Computed values

## K2NiF4-type dicalcium silicate
r²SCAN+D3(BJ) results
enthalpy of formation: -3.25 eV/atom
experimental value: Ca2SiO4 (beta, P21/c): formation enthalpy = -2307.5 kJ/mol